With DFT-HSE06, we obtain for monoclinic Ag$_2$CdSnSe$_3$S [Pm] an energy of formation of -0.37 eV per atom.
Calculations on PbSi6C2Ge5 [R3m] with DFT-PBEsol yield a lowest optical phonon at the zone centre (negative if imaginary) of 37.50 cm⁻¹.
With DFT-PBEsol, we obtain for LaY2O4I [P4/mmm] (on the lattice of LaSb2O4I) a lowest optical phonon at the zone centre (negative if imaginary) of 22.74 cm⁻¹.
With rVV10, we obtain for monoclinic As$_2$Se$_3$ [P2$_1$/c] (-3% uniaxial strain along [001]) (remark: without LO-TO splitting) a top optical phonon of 258 cm⁻¹.
With DFT-r2SCAN, we obtain for rhombohedral Y$_2$B [R$\bar{3}$m] a volume of 26.6 Å³ per atom.
Calculations on monoclinic Ag$_2$CdGeS$_2$Se$_2$ [C2] with DFT-HSE06 yield a density of 5.199 g/cm³, a mean distance to the nearest neighbour of 2.393 Å, a lattice constant a of 13.27 Å, a lattice constant b of 5.749 Å, a lattice constant c of 5.761 Å and a β of the conventional cell of 115.1 °.
With PBEsol+DMFT, we obtain for TiIn3 [I4/mmm] a largest lasting moment of a d shell in the paramagnet of 0.247 μB, a largest instantaneous moment of a d shell of 1.723 μB and a mass enhancement of the quasiparticles of 1.230.
Calculations on V5Mo2 [I4/mmm] (at 10 GPa) with DFT-PBEsol yield a volume of 13.0 Å³ per atom.
Calculations on tetragonal ordered In$_{0.25}$Al$_{0.75}$Sb [I$\bar{4}$2m] (+2% biaxial strain in the (100) plane) with DFT-HSE06 yield a calculated band gap of 1.37 eV.
With r2SCAN+D3(BJ), we obtain for InSe [C2/m] (+1.5% biaxial strain in the (100) plane, other dimensions held) (remark: doubtful: it relaxed to a cell whose proportions differ from the given one's by over 8%) a lowest optical phonon at the zone centre (negative if imaginary) of 63.31 cm⁻¹.
Calculations on tetragonal PdAuAgIn [I$\bar{4}$m2] (-2.4% biaxial strain in the (100) plane) with optB86b-vdW yield a density of states within about 0.2 eV of the Fermi level of 0.364 states/eV per atom and a mean Fermi velocity of 9.928 10⁵ m/s.
With DFT-HSE06, we obtain for tetragonal NaBeP [P4/nmm] an energy of formation of -0.52 eV per atom.
With r2SCAN+rVV10, we obtain for tetragonal Na$_2$TaSBr$_5$ [I4mm] an energy of formation of -1.43 eV per atom.
Calculations on orthorhombic BaSrCa$_2$Sn$_2$ [Pmn2$_1$] with DFT-PBEsol yield a shear modulus (Hill average) of 19.68 GPa, a Young's modulus (Hill average) of 48.72 GPa, a highest zone-centre vibration of the computed cell of 178.9 cm⁻¹, an energy of mixing from BaCaSn and SrCaSn in the Pnma structure of 2.631 meV/atom, a Poisson's ratio (Hill average) of 0.238 and a longitudinal speed of sound in a polycrystal of 3.663 km/s.
Calculations on cubic LiHfIrGe [F$\bar{4}$3m] with DFT-PBEsol yield a bulk modulus of 168 GPa.
With DFT-r2SCAN, we obtain for rhombohedral ScWN$_3$ [R3c] (remark: doubtful) a hole mass (harmonic mean over directions) of 1.429 m_e.